DFT results

| formula | space group | functional | remark | formation energy [eV/atom] |
|---|---|---|---|---|
| Mo6CoTa2 | C2/m, no. 12 | r2SCAN meta-GGA | - | 0.0 |
| AuLiRb2H6 | I4/mmm, no. 139 | GGA-PBEsol | - | -0.2 |
| CuAlCo5 | I4mm, no. 107 | SevenNet-0 (machine-learned potential) | - | -0.1 |
| W2NbO6 | P42/mnm, no. 136 | r2SCAN+rVV10 | doubtful: it includes the strain energy of another functional's geometry | -2.2 |
| In2Ag2Cu4Ni | C2/m, no. 12 | r2SCAN meta-GGA | - | 0.0 |
| Sn2Co2Ni | Pmma, no. 51 | MACE-MPA-0 (machine-learned potential) | - | -0.1 |
| PbHg2ZnSe4 | Pm | r2SCAN meta-GGA | - | -0.4 |
| In2GaP2As | Cm | MS0 | doubtful: it includes the strain energy of another functional's geometry | -0.3 |